Simulation summary

We ran transition-state theory with Eckart tunneling on ωB97M-V//ωB97X-D3(BJ) on the gas-phase formation of Mo(CH2CHCH2)3(SiH3) and SiH3CH2CHCH2 from Mo(CH2CHCH2)4 and Si2H6 by silylation (remark: not checked against measurements; part of the path wasn't followed, so the barrier may be higher) and found that its log10 of the reaction probability per collision (100 °C, high-pressure limit) is -32.1, its log10 of the reaction probability per collision (200 °C, high-pressure limit) is -26.5, its log10 of the reaction probability per collision (300 °C, high-pressure limit) is -22.8 and its log10 of the reaction probability per collision (400 °C, high-pressure limit) is -20.3. When the formation of W(CH2)(CH3)5 and H2O from W(CH3)6 and OH via gas-phase abstraction is calculated with transition-state theory with Eckart tunneling on ωB97M-V//ωB97X-D3(BJ) (remark: not checked against measurements; overstated, as the saddle lies below the reactants), the log10 of the reaction probability per collision (100 °C, high-pressure limit) is -2.8, the log10 of the reaction probability per collision (200 °C, high-pressure limit) is -3.0, the log10 of the reaction probability per collision (300 °C, high-pressure limit) is -3.0 and the log10 of the reaction probability per collision (400 °C, high-pressure limit) is -3.1. We ran transition-state theory with Eckart tunneling on ωB97M-V//ωB97X-D3(BJ) on the SiHCl3 silylation of the tantalum precursor Ta((CH3)3CN)(N(CH3)2)3 in the gas phase, forming Ta((CH3)3CN)(N(CH3)2)2(SiCl3) and releasing HN(CH3)2 (remark: not checked against measurements; one step's saddle wasn't found in DFT) and found that its log10 of the reaction probability per collision (100 °C, high-pressure limit) is -13.0, its log10 of the reaction probability per collision (200 °C, high-pressure limit) is -11.5, its log10 of the reaction probability per collision (300 °C, high-pressure limit) is -10.5 and its log10 of the reaction probability per collision (400 °C, high-pressure limit) is -9.7. We ran transition-state theory with Eckart tunneling on ωB97M-V//ωB97X-D3(BJ) on the gas-phase conversion of Hf(NH2)I3 to Hf(NH2)2I2 via protonolysis by NH3 with release of HI (remark: this method missed its lab check on rates) and found that its log10 of the reaction probability per collision (100 °C, high-pressure limit) is -14.2, its log10 of the reaction probability per collision (200 °C, high-pressure limit) is -12.3, its log10 of the reaction probability per collision (300 °C, high-pressure limit) is -11.0 and its log10 of the reaction probability per collision (400 °C, high-pressure limit) is -10.0. We ran transition-state theory with Eckart tunneling on ωB97M-V//ωB97X-D3(BJ) on the gas-phase oxidative addition NbHCp2 + NH3 → NbH2(NH2)Cp2 (remark: this method missed its lab check on rates; needs a change of spin, so may be far slower; another path, which needs no crossing of spins, may set the rate; may be far slower at low pressure) and found that its log10 of the reaction probability per collision (100 °C, singlet path, high-pressure limit) is -13.2, its log10 of the reaction probability per collision (200 °C, singlet path, high-pressure limit) is -11.5, its log10 of the reaction probability per collision (300 °C, singlet path, high-pressure limit) is -10.4 and its log10 of the reaction probability per collision (400 °C, singlet path, high-pressure limit) is -9.5. We ran transition-state theory with Eckart tunneling on ωB97M-V//ωB97X-D3(BJ) on the gas-phase conversion of SnCl2F2 to SnClF3 via protonolysis by HF with release of HCl (remark: this method missed its lab check on rates) and found that its log10 of the reaction probability per collision (100 °C, high-pressure limit) is -11.2, its log10 of the reaction probability per collision (200 °C, high-pressure limit) is -9.7, its log10 of the reaction probability per collision (300 °C, high-pressure limit) is -8.7 and its log10 of the reaction probability per collision (400 °C, high-pressure limit) is -8.0. When the gas-phase protolysis BBr2Cl + HCl → BBrCl2 + HBr is calculated with transition-state theory with Eckart tunneling on ωB97M-V//ωB97X-D3(BJ) (remark: this method missed its lab check on rates), the log10 of the reaction probability per collision (100 °C, high-pressure limit) is -15.7, the log10 of the reaction probability per collision (200 °C, high-pressure limit) is -13.2, the log10 of the reaction probability per collision (300 °C, high-pressure limit) is -11.5 and the log10 of the reaction probability per collision (400 °C, high-pressure limit) is -10.3. When the gas-phase conversion of WH(O)2Cl to WH2(O)2 via protonolysis by H2 with release of HCl is calculated with transition-state theory with Eckart tunneling on ωB97M-V//ωB97X-D3(BJ) (remark: this method missed its lab check on rates), the log10 of the reaction probability per collision (100 °C, high-pressure limit) is -22.5, the log10 of the reaction probability per collision (200 °C, high-pressure limit) is -18.5, the log10 of the reaction probability per collision (300 °C, high-pressure limit) is -15.9 and the log10 of the reaction probability per collision (400 °C, high-pressure limit) is -14.1. We ran transition-state theory with Eckart tunneling on ωB97M-V//ωB97X-D3(BJ) on the gas-phase conversion of TiFI3 to TiI4 via protonolysis by HI with release of HF (remark: this method missed its lab check on rates) and found that its log10 of the reaction probability per collision (100 °C, high-pressure limit) is -15.0, its log10 of the reaction probability per collision (200 °C, high-pressure limit) is -12.8, its log10 of the reaction probability per collision (300 °C, high-pressure limit) is -11.3 and its log10 of the reaction probability per collision (400 °C, high-pressure limit) is -10.2.